Calculated properties

At the r²SCAN+rVV10 with HSE06 band edges level, an O vacancy (Vac_O) in α-divanadium pentoxide (Pmmn) (Wyckoff 4e, x = 0.25, y = 0.1, z = 0.49) (remark: further charges may be stable) shows a zero phonon line (hole capture at charge +1) of 2.41 eV, a relaxation energy (hole capture at charge +1) of 0.64 eV, a mean phonon energy (hole capture at charge +1) of 95 meV, a lower bound on the Huang Rhys factor (hole capture at charge +1) of 6.7, a classical barrier to nonradiative capture (hole capture at charge +1) of 1.23 eV and an emission peak if radiative (hole capture at charge +1) of 1.77 eV.

According to r²SCAN with HSE06 band edges, In substituting for Zn (InZn) in tetragonal Cs3ZnH5 (I4/mcm) (reservoirs: phases into which the host would decompose) (remark: further charges may be stable) has a formation energy with Fermi level at valence band top (charge +1) of -0.70 eV, a formation energy with Fermi level at valence band top (charge 0) of 2.00 eV and a formation energy with Fermi level at valence band top (charge -1) of 4.64 eV.

At the r²SCAN with HSE06 band edges level, an O vacancy (VO) in monoclinic LaY3O6 (C2) (4c site (0.11, 0.4, 0.7)) (remark: further charges may be stable) shows an emission width at 300 K (hole capture at charge +1) of 0.59 eV.

At the r²SCAN level, the (011) surface of NaEuAsS4 (Ama2) (ending in Na over 2 S and, on the other side, ending in As over S) shows a mean surface energy of 0.27 J/m² and a mean tensile surface stress averaged over directions of 1.3 N/m.

At the r²SCAN with HSE06 band edges level, antisite Sr on the Ga sublattice (SrGa) in triclinic Sr3Ga4O9 (P-1) (Wyckoff position 2i (0.25, 0.75, 0.44), at the chemical potential limit that most favours the defect) shows a formation energy with Fermi level at valence band top (charge +3) of 0.13 eV, a formation energy with Fermi level at valence band top (charge +2) of 0.07 eV, a formation energy with Fermi level at valence band top (charge +1) of 1.08 eV, a formation energy with Fermi level at valence band top (charge 0) of 2.36 eV and a formation energy with Fermi level at valence band top (charge -1) of 4.38 eV.

At the HSE level, the As-vacancy pair (AsSi–VGe) in zinc blende Si0.5Ge0.5 (F-43m) (ordered alloy phase) (remark: As_Si–v_Ge(-1) can rearrange into a lower defect; As_Si–v_Ge(-2) can rearrange into a lower defect) shows a transition level above valence band (-1/-2) of 1.00 eV and a transition level below conduction band (-1/-2) of 0.10 eV.

According to r²SCAN with HSE06 band edges, Si substituting for Sb (SiSb) in orthorhombic SbO(AsO4) (P212121) (at the chemical potential limit most favorable to the defect) has a formation energy with Fermi level in mid gap of 2.47 eV.

At the r²SCAN level, electron self-trapping in orthorhombic BaCa2(CO3)2F2 (Cmcm) shows a trapping energy of 1.40 eV, a level below conduction band of 3.89 eV and a distortion energy of 2.49 eV.